compound, space group, case, functional, remark, surface energy per unit area [J/m^2]
Ga5AlN3As3, P31m, "(10-10) surface, 10.7 Å film", vdW-DF-cx, doubtful: it includes the strain energy of another functional's geometry, -0.02
MgTl2Cl4, C2/m, "(100) surface, 11.6 Å film", HISS, doubtful: it includes the strain energy of another functional's geometry, 0.09
Au5Ag6Cu(001), Immm, 12.0 Å thick layer, r²SCAN, -, 1.00
Y5SnSe4(100), I4/m, 9.2 Å thick layer, HISS, doubtful: it includes the strain energy of another functional's geometry, 0.78